Calculated properties

pre-reaction complex of the gas-phase protolysis WCl6 + N2H4 → W(NH2NH)Cl5 + HCl, total electron spin 0; ωB97X-D3(BJ); W-Cl distance (bond that the reaction breaks) 2.41 Å; W-Cl Mayer bond order (bond that the reaction breaks) 0.94; H-N distance (bond that the reaction breaks) 1.02 Å; H-N Mayer bond order (bond that the reaction breaks) 0.93; W-N distance (bond that the reaction forms) 2.31 Å; W-N Mayer bond order (bond that the reaction forms) 0.61
the transition state of the gas-phase protolysis WCl6 + N2H4 → W(NH2NH)Cl5 + HCl, singlet path; ωB97X-D3(BJ); W-Cl distance (breaking bond) 3.48 Å; W-Cl Mayer bond order (breaking bond) 0.28; H-N distance (breaking bond) 1.19 Å; H-N Mayer bond order (breaking bond) 0.53; W-N distance (forming bond) 2.16 Å; W-N Mayer bond order (forming bond) 0.84
precomplex for the vapor-phase conversion of WCl5 and Si(OCH3)(OSiH3)3 into W(OSi(OSiH3)3)Cl4 and CH3Cl, doublet; second reactant: a molecular model of a methoxy group; surface modeled: silica; ωB97X-D3(BJ); W-Cl distance (bond that the reaction breaks) 2.31 Å; W-Cl Mayer bond order (bond that the reaction breaks) 1.09; C-O distance (bond that the reaction breaks) 1.46 Å; C-O Mayer bond order (bond that the reaction breaks) 0.81; W-O distance (bond that the reaction forms) 2.21 Å; W-O Mayer bond order (bond that the reaction forms) 0.32
the reactant complex of the gas-phase reaction WCl5 + SiH(OSiH3)3 → WHCl4 + SiCl(OSiH3)3, doublet; second reactant: a molecular model of a hydride; surface modeled: silica; ωB97X-D3(BJ); W-Cl distance (bond that the reaction breaks) 2.33 Å; W-Cl Mayer bond order (bond that the reaction breaks) 1.00; Si-H distance (bond that the reaction breaks) 1.46 Å; Si-H Mayer bond order (bond that the reaction breaks) 0.99; W-H distance (bond that the reaction forms) 3.50 Å; W-H Mayer bond order (bond that the reaction forms) 0.00
gaseous WCl6, name: tungsten hexachloride; ωB97X-D3(BJ); W-Cl distance (center to ligand) 2.275 Å; smallest Cl-W-Cl angle 90 degrees; largest Cl-W-Cl angle 180 degrees
insertion reaction WO2Cl2 + SiCl2 → WO2(SiCl3)Cl in the gas phase; ωB97X-D3(BJ); W-Cl distance (reacting bond in the first reactant) 2.25 Å; W-Cl Mayer bond order (reacting bond in the first reactant) 1.09; Hirshfeld charge on the W in the first reactant 0.78 e
reactant-side complex (gas-phase ligand exchange, WOCl4 + AlH3 → WH(O)Cl3 + AlH2Cl), total electron spin 0; ωB97X-D3(BJ); W-Cl distance (bond that the reaction breaks) 2.28 Å; W-Cl Mayer bond order (bond that the reaction breaks) 1.18; Al-H distance (bond that the reaction breaks) 1.79 Å; Al-H Mayer bond order (bond that the reaction breaks) 0.33; W-H distance (bond that the reaction forms) 1.85 Å; W-H Mayer bond order (bond that the reaction forms) 0.57
reactant-side complex (gas-phase ligand exchange, WCl6 + AlI3 → WCl5I + AlClI2), total electron spin 0; ωB97X-D3(BJ); W-Cl distance (bond that the reaction breaks) 2.48 Å; W-Cl Mayer bond order (bond that the reaction breaks) 0.65; Al-I distance (bond that the reaction breaks) 2.47 Å; Al-I Mayer bond order (bond that the reaction breaks) 1.13; W-I distance (bond that the reaction forms) 4.65 Å; W-I Mayer bond order (bond that the reaction forms) 0.04
post-abstraction complex for WO2Cl2 + SiH3 → WO2Cl + SiH3Cl (gas phase), multiplicity: doublet; ωB97X-D3(BJ); W-Cl distance (bond that the reaction breaks) 2.52 Å; W-Cl Mayer bond order (bond that the reaction breaks) 0.43; Si-Cl distance (bond that the reaction forms) 2.14 Å; Si-Cl Mayer bond order (bond that the reaction forms) 0.86
reactant-side complex (gas-phase ligand exchange, WO2Cl2 + BH3 → WH(O)2Cl + BH2Cl), total electron spin 0; ωB97X-D3(BJ); W-Cl distance (bond that the reaction breaks) 2.28 Å; W-Cl Mayer bond order (bond that the reaction breaks) 1.12; B-H distance (bond that the reaction breaks) 1.39 Å; B-H Mayer bond order (bond that the reaction breaks) 0.42; W-H distance (bond that the reaction forms) 1.84 Å; W-H Mayer bond order (bond that the reaction forms) 0.52
gaseous WCl2Br2, name: dibromodichlorotungsten; ωB97X-D3(BJ); W-Cl distance (center to ligand) 2.241 Å; W-Br distance (center to ligand) 2.381 Å; Br-W-Br angle 108 degrees; smallest Br-W-Cl angle 109 degrees; largest Br-W-Cl angle 110 degrees; Cl-W-Cl angle 111 degrees
gas-phase reaction WCl5 + cyclo[NHSiH2NHSiH2] → W(cyclo[NSiH2NHSiH2])Cl4 + HCl, second reactant: a molecular model of a silazane ring of two Si; surface modeled: silicon nitride; ωB97X-D3(BJ); W-Cl distance (reacting bond in the first reactant) 2.30 Å; W-Cl Mayer bond order (reacting bond in the first reactant) 1.10; Hirshfeld charge on the W in the first reactant 0.51 e
insertion reaction WO2Cl2 + SiH2 → WO2(SiH2Cl)Cl in the gas phase; ωB97X-D3(BJ); W-Cl distance (broken bond, in the product) 3.61 Å; W-Cl Mayer bond order (broken bond, in the product) 0.05; W-Si distance (new bond in the product) 2.55 Å; W-Si Mayer bond order (new bond in the product) 0.90; Si-Cl distance (new bond in the product) 2.06 Å; Si-Cl Mayer bond order (new bond in the product) 1.12
reactant complex (RC) for WCl5 + CH3CH(CH3)OH → W(CH3CH(CH3)O)Cl4 + HCl (protolysis, gas phase), multiplicity: doublet; ωB97X-D3(BJ); W-Cl distance (bond that the reaction breaks) 2.33 Å; W-Cl Mayer bond order (bond that the reaction breaks) 1.01; H-O distance (bond that the reaction breaks) 0.97 Å; H-O Mayer bond order (bond that the reaction breaks) 0.91; W-O distance (bond that the reaction forms) 2.17 Å; W-O Mayer bond order (bond that the reaction forms) 0.41
WCl5 + HCOOH → W(HCOO)Cl4 + HCl protolysis transition state in the gas phase, on the doublet potential energy surface; ωB97X-D3(BJ); W-Cl distance (breaking bond) 2.74 Å; W-Cl Mayer bond order (breaking bond) 0.34; H-O distance (breaking bond) 4.19 Å; H-O Mayer bond order (breaking bond) 0.00; W-O distance (forming bond) 1.86 Å; W-O Mayer bond order (forming bond) 1.11
protolytic elimination of HCl from WOCl4 + HI to form WOCl3I in the gas phase; ωB97X-D3(BJ); W-Cl distance (reacting bond in the first reactant) 2.28 Å; W-Cl Mayer bond order (reacting bond in the first reactant) 1.10; Hirshfeld charge on the W in the first reactant 0.69 e; H-I distance (reacting bond in the second reactant) 1.61 Å; H-I Mayer bond order (reacting bond in the second reactant) 0.99
insertion reaction WOCl4 + SiF2 → WO(SiClF2)Cl3 in the gas phase; ωB97X-D3(BJ); W-Cl distance (broken bond, in the product) 3.63 Å; W-Cl Mayer bond order (broken bond, in the product) 0.06; W-Si distance (new bond in the product) 2.55 Å; W-Si Mayer bond order (new bond in the product) 0.86; Si-Cl distance (new bond in the product) 2.03 Å; Si-Cl Mayer bond order (new bond in the product) 1.21
reactant-side complex (gas-phase ligand exchange, WO2Cl2 + AlI3 → WO2ClI + AlClI2), total electron spin 0; ωB97X-D3(BJ); W-Cl distance (bond that the reaction breaks) 2.26 Å; W-Cl Mayer bond order (bond that the reaction breaks) 1.13; Al-I distance (bond that the reaction breaks) 2.62 Å; Al-I Mayer bond order (bond that the reaction breaks) 0.63; W-I distance (bond that the reaction forms) 2.81 Å; W-I Mayer bond order (bond that the reaction forms) 0.68
precomplex for the vapor-phase conversion of WCl5 and Si(OH)(CH3)(OSiH3)2 into W(OSi(CH3)(OSiH3)2)Cl4 and HCl, doublet; second reactant: a molecular model of a silanol beside a methyl; surface modeled: a low-k organosilicate; ωB97X-D3(BJ); W-Cl distance (bond that the reaction breaks) 2.32 Å; W-Cl Mayer bond order (bond that the reaction breaks) 1.04; H-O distance (bond that the reaction breaks) 0.97 Å; H-O Mayer bond order (bond that the reaction breaks) 0.88; W-O distance (bond that the reaction forms) 2.18 Å; W-O Mayer bond order (bond that the reaction forms) 0.39
gaseous WCl2Br, name: bromodichlorotungsten; ωB97X-D3(BJ); W-Cl distance (center to ligand) 2.247 Å; W-Br distance 2.388 Å; Br-W-Cl angle 120 degrees; Cl-W-Cl angle 120 degrees
reactant complex (RC) for WCl5 + (CH3)3CNH2 → W((CH3)3CNH)Cl4 + HCl (protolysis, gas phase), multiplicity: doublet; ωB97X-D3(BJ); W-Cl distance (bond that the reaction breaks) 2.28 Å; W-Cl Mayer bond order (bond that the reaction breaks) 1.12; H-N distance (bond that the reaction breaks) 1.02 Å; H-N Mayer bond order (bond that the reaction breaks) 0.95; W-N distance (bond that the reaction forms) 2.28 Å; W-N Mayer bond order (bond that the reaction forms) 0.44
gas-phase protonolysis TS for WCl5 + (CH3)2NNH2 → W(CH3N(CH3)NH)Cl4 + HCl, on the doublet potential energy surface; ωB97X-D3(BJ); W-Cl distance (breaking bond) 2.68 Å; W-Cl Mayer bond order (breaking bond) 0.48; H-N distance (breaking bond) 1.38 Å; H-N Mayer bond order (breaking bond) 0.26; W-N distance (forming bond) 2.10 Å; W-N Mayer bond order (forming bond) 1.28
the gas-phase ligand exchange WCl6 + SiH(CH3)3 → WHCl5 + SiCl(CH3)3; ωB97X-D3(BJ); W-Cl distance (reacting bond in the first reactant) 2.27 Å; W-Cl Mayer bond order (reacting bond in the first reactant) 1.17; Hirshfeld charge on the W in the first reactant 0.57 e; Si-H distance (reacting bond in the second reactant) 1.49 Å; Si-H Mayer bond order (reacting bond in the second reactant) 0.94; Hirshfeld charge on the Si in the second reactant 0.36 e
gas-phase reaction WCl5 + cyclo[OSiH2OSiH2] → W(OSiH2OSiH2Cl)Cl4, second reactant: a molecular model of a siloxane ring of two Si; surface modeled: silica; ωB97X-D3(BJ); W-Cl distance (broken bond, in the product) 5.42 Å; W-Cl Mayer bond order (broken bond, in the product) 0.00; W-O distance (new bond in the product) 1.80 Å; W-O Mayer bond order (new bond in the product) 1.25; Si-Cl distance (new bond in the product) 2.04 Å; Si-Cl Mayer bond order (new bond in the product) 1.16